| Crystal | Case | Method | Remark | Result |
|---|---|---|---|---|
| InGaZnO$_4$ (amorphous, low density, 4.75 g/cm³) | O atom (bonded to 1 In, 1 Ga and 1 Zn; 3.81 Å from the defect) at interstitial H (charge -1; as a hydroxyl; nearest metals Ga at 2.4 Å, Zn at 2.7 Å, In at 2.7 Å, In at 2.9 Å and Ga at 2.9 Å) | LAK on r2SCAN geometries | such values missed their lab check; a learned potential made the glass; it may ionize in a larger cell; metals trap two of the electrons, and in HSE06 such forms are almost never as stable as charge +1 | ¹⁷O quadrupolar coupling constant C_Q 4.84 MHz |
| amorphous Ga$_2$O$_3$ | O atom (bonded to 3 Ga; 3.33 Å from the defect) at interstitial H (charge -1; as a hydroxyl; nearest metals Ga at 2.6 Å, Ga at 2.6 Å, Ga at 2.8 Å, Ga at 2.8 Å and Ga at 2.9 Å) | HSE06 on r2SCAN geometries | such values missed their lab check; a learned potential made the glass; metals trap two of the electrons, and in HSE06 such forms are almost never as stable as charge +1 | ¹⁷O quadrupolar coupling constant C_Q 5.39 MHz |
| a-InGaZnO (In:Ga:Zn = 4:2:3) | O atom (bonded to 2 In, 1 Ga and 1 Zn; 3.40 Å from the defect) at interstitial H (charge -1; as H on metal; nearest metals In at 1.7 Å, In at 2.1 Å, Zn at 2.9 Å, Ga at 3.0 Å and In at 3.1 Å) | HSE06 on r2SCAN geometries | such values missed their lab check; a learned potential made the glass; usually not the lowest form at this charge | ¹⁷O quadrupolar coupling constant C_Q -2.61 MHz |
| a-InGaZnO (In:Ga:Zn = 1:3:2) | O atom (bonded to 1 In, 1 Ga and 2 Zn; 2.79 Å from the defect) at an O vacancy holding one H (charge -1; as H on metal; the missing O was bonded to 1 In, 1 Ga and 1 Zn; nearest metals Zn at 1.5 Å, Ga at 1.6 Å, In at 2.4 Å, Ga at 3.1 Å and Zn at 3.3 Å) | r2SCAN meta-GGA | such values missed their lab check; a learned potential made the glass; the structure isn't a minimum in HSE06; metals trap two of the electrons, and in HSE06 such forms are almost never as stable as charge +1 | ¹⁷O quadrupolar coupling constant C_Q 1.52 MHz; η$_Q$ 0.48 |